| formula | space group | system | functional | remark | result |
|---|---|---|---|---|---|
| CrIr3 | Pm-3m, #221 | - | PBEsol+DMFT | - | largest long-lived d-shell local moment in the paramagnetic state 1.014 μB; max. d-shell μ_inst 2.256 μB |
| CaLaFe2O6 | Pmn21, #31 | - | PBEsol+DMFT | - | largest long-lived d-shell local moment in the paramagnetic state 4.165 μB; max. d-shell μ_inst 4.268 μB |
| BaRh2P2 | I4/mmm, #139 | - | PBEsol+DMFT | - | largest long-lived d-shell local moment in the paramagnetic state 0.079 μB; max. d-shell μ_inst 1.206 μB |
| Co2Si3 | - | slab model of the (0001) surface, ~9 Å thick, outermost Si replaced by Ge | PBEsol+DMFT | - | largest long-lived d-shell local moment in the paramagnetic state 0.192 μB; max. d-shell μ_inst 1.344 μB; effective mass enhancement 1.237 |
| TaVMn2Ir2Al2 | P-4m2, #115 | neutral vanadium-on-manganese antisite defect, supercell of 32 atoms | PBEsol+DMFT | - | largest long-lived d-shell local moment in the paramagnetic state 1.831 μB; max. d-shell μ_inst 2.435 μB |
| (100)-oriented Fe2MnGeN surface | I4/mcm, #140 | t_film = 7.7 Å | PBEsol+DMFT | not the ground state | largest long-lived d-shell local moment in the paramagnetic state 2.193 μB; max. d-shell μ_inst 2.768 μB |
| Y2CuCo3Ge4 | P-4m2, #115 | - | PBEsol+DMFT | - | largest long-lived d-shell local moment in the paramagnetic state 0.526 μB; max. d-shell μ_inst 1.483 μB |
| KNaRu2O6 | C2/c, #15 | barium-on-potassium substitution (Ba(K)), substitution level 1/4 | PBEsol+DMFT | not the ground state | largest long-lived d-shell local moment in the paramagnetic state 0.751 μB; max. d-shell μ_inst 1.577 μB |
| MnTiF6 (manganese hexafluorotitanate) | Fm-3m, #225 | - | PBEsol+DMFT | - | largest long-lived d-shell local moment in the paramagnetic state 4.897 μB; max. d-shell μ_inst 4.908 μB |
| MnSe (manganese selenide) | P63/mmc, #194 | - | PBEsol+DMFT | not the ground state | largest long-lived d-shell local moment in the paramagnetic state 4.004 μB; max. d-shell μ_inst 4.101 μB |
| V4C2PS | P-6m2, #187 | neutral missing vanadium atom (Va(V)) (site 1 of 2), supercell of 32 atoms | PBEsol+DMFT | - | largest long-lived d-shell local moment in the paramagnetic state 0.202 μB; max. d-shell μ_inst 1.791 μB |
| FeNi7 | P-6m2, #187 | - | PBEsol+DMFT | - | largest long-lived d-shell local moment in the paramagnetic state 1.814 μB; max. d-shell μ_inst 2.379 μB |
| La2MnIr4As3 | C222, #21 | lead-on-arsenic substitution (Pb(As)) (4-fold site), substitution level 1/9 | PBEsol+DMFT | not the ground state | largest long-lived d-shell local moment in the paramagnetic state 3.662 μB; max. d-shell μ_inst 3.800 μB |
| V4PS8 | F-43m, #216 | neutral missing vanadium atom (Va(V)), supercell of 26 atoms | PBEsol+DMFT | - | largest long-lived d-shell local moment in the paramagnetic state 0.612 μB; max. d-shell μ_inst 1.885 μB |
| (100)-oriented TaNb2CrN2 surface | P4/nmm, #129 | t_film = 4.6 Å | PBEsol+DMFT | - | largest long-lived d-shell local moment in the paramagnetic state 0.318 μB; max. d-shell μ_inst 2.008 μB; effective mass enhancement 1.159 |
| alpha-nickel molybdate | C2/m, #12 | manganese-on-nickel substitution (Mn(Ni)) (site 1 of 2), substitution level 1/4 | PBEsol+DMFT | - | largest long-lived d-shell local moment in the paramagnetic state 4.721 μB; max. d-shell μ_inst 4.750 μB |